Simulation summary

crystal  space group  method  electronic DOS in a window of about ±0.4 eV centered on the Fermi energy [states/eV per atom]
Zr4FeCo  I422  HSE06  0.623